MACE-MPA-0 (machine-learned potential) gives cubic CaCl2(110) surface (Fm-3m) (11.7 Å film) a specific surface energy of 0.2 J/m^2.
DFT (r2SCAN) gives a neutral molybdenum vacancy in tetragonal ordered W0.5Mo0.5O3 (P4/n) (32-atom cell) a mean radial displacement of the defect's first coordination shell (positive outward) of 0.030 Å and a greatest distance moved by any host atom of 0.176 Å.
DFT-PBEsol predicts that trigonal Cd2AsCl (P3m1) has a volume of 29 Å^3/atom.
PBEsol+D3 gives a two-dimensional (2D) nanosheet of monoclinic InS (C2/m) (1 layer) a cleaving energy of 0.6 J/m^2.
HSE06@PBE predicts that the (110) surface of zinc-blende GaP (F-43m) (9.7 Å film) has a calculated band-gap energy of 1.7 eV. Measurements on bulk GaP (zinc blende, F-43m) find a band gap of 2.26 eV (indirect).
DFT (LDA) predicts that trigonal Cd3Mg2ZnS4Se2 (P3m1) has a hole eff. mass (directional harmonic avg.) of 0.343 m0 and a mixing energy relative to Cd3Zn3S4Se2 and Cd3Mg3S4Se2 in the P3m1 structure of -0.146 meV per atom.
rev-vdW-DF2 predicts that silicon at the boron position in rhombohedral GaBNSb (R3m) (1 in 7) (remark: doubtful) has a ΔE_sub of 1.1 eV.
PBE+D3(BJ) predicts that a neutral chlorine vacancy in fluorite-type SrCl2 (Fm-3m) (24-atom cell, Sr-rich) (remark: doubtful: it includes the strain energy of another functional's geometry) has a formation enthalpy of 0.7 eV.
PET-OMAD-S (machine-learned potential) gives triclinic Hf4AgZnAl4Ga2 (P-1) a VRH shear modulus G of 77.84 GPa, a Young's modulus (Voigt–Reuss–Hill average) of 191.2 GPa, a maximum phonon frequency at Γ (simulation cell) of 437.8 cm⁻¹ and a mixing energy relative to Hf4AgZnAl6 and Hf4AgZnGa6 in the C2/m structure of -10.38 meV per atom.
DFT (r2SCAN) gives tin at the hafnium position in trigonal HfZrTiN3 (P3m1) (1 in 4) a density of electronic states g(E) within roughly 0.4 eV on either side of the Fermi level of 0.349 states/eV per atom.
SCAN gives a neutral tin vacancy in monoclinic SnSi2O6 (C2) (36-atom cell, from the pure elements) (remark: doubtful: it includes the strain energy of another functional's geometry) a formation enthalpy of 11.3 eV.
MACE-MPA-0 (machine-learned potential) gives monoclinic KSbS2 (C2/c) a volume of 31 Å^3/atom.
DFT (r2SCAN) predicts that tetragonal La2Sb (I4/mmm) has a density of electronic states g(E) within roughly 0.4 eV on either side of the Fermi level of 1.098 states/eV per atom.
DFT-PBEsol predicts that a slab cut parallel to the (110) plane of LaAu2 (about 8 Å thick, with Pd for the outermost Au) has a density of electronic states g(E) within roughly 0.2 eV on either side of the Fermi level of 0.601 states/eV per atom.
DFT-PBE predicts that orthorhombic PtZnGa8(010) surface (C222) (5.8 Å film) has a calculated band-gap energy of 0.0 eV.
DFT (LDA) predicts that a sheet of In2PBr (Pmn21) (1 layer) (remark: doubtful: the gap is so narrow that the bands may be crossed or inverted) has a calculated Eg^dir of 0.917 eV.